Calculated properties

## AgHfInS3 (No. 63), (110) facet, 3.5 Å film
MS0 results
VBM depth below vacuum: 4.62 eV

## ordered BeHg0.5Zn1.5S3 (No. 5), (100) facet, 5.6 Å film
PBEsol results
VBM depth below vacuum: 6.09 eV

## HfS2 (No. 166), 2D slab, 1 layer
r2SCAN+D3(BJ) results
VBM depth below vacuum: 6.71 eV

## Cl2H3Rb5 (No. 12), (010) facet, 8.7 Å film
r2SCAN+D4 results
remark: doubtful: the cells may differ in a second way, such as a distortion that only some of them made, so their differences needn't come from the stated change
VBM depth below vacuum: 3.67 eV